Computed values

formula, space group, system, functional, remark, result, lab value
CuAlTeS, Cc, -, B3LYP, -, volume 24 Å³/atom, -
HoCo2P2, I4/mmm, -, r2SCAN meta-GGA, -, shear modulus 113 GPa; Young's modulus 275 GPa, -
CuAu2, I4/mmm, (103) surface, r2SCAN meta-GGA, -, work function 5.0 eV, -
ThTe, Fm-3m, -, r2SCAN meta-GGA, -, density 9.46 g/cm³; cohesive energy 5.27 eV/atom; states at Fermi level 0.811 per eV per atom, "ThTe (CsCl type, Pm-3m): density 10.65 g/cm³ (X-ray density)"
SrMo2O4(AsO4)2, P21/c, F_O, the study of a defect in HSE06 (with r2SCAN's lattice and size correction), -, "defect's acceptor level by HSE06, above the valence-band top 4.40 eV; defect's deepest level by HSE06, from the nearer band edge 1.78 eV; F's donor level below the conduction-band bottom, by HSE06 1.78 eV", -
Sr2CO4, Pnma, -, r2SCAN+rVV10, -, formation energy -2.6 eV/atom, -
Cs3Cu3P2, R-3m, -, HSE06 hybrid DFT, -, calculated band gap 1.9 eV, -
LuWO4Cl, P-1, -, G₀W₀@r2SCAN, -, least direct gap by G0W0 from r2SCAN 6.45 eV; excess of the least direct gap over the band gap by G0W0 from r2SCAN 0.16 eV, -
Ba4Sb2Te(10-1) surface, Cc, -, r2SCAN+rVV10, perhaps lowered by a distortion, surface energy 0.6 J/m2, -
BaMg2Al2N4(120) surface, P4/m, -, r2SCAN meta-GGA, -, surface energy 1.2 J/m2, -
NbIr, P4/mmm, (201) surface, DFT (PBEsol), -, work function 4.5 eV, -
CsCuSiS3, C2221, -, r2SCAN+rVV10, -, volume 26 Å³/atom, -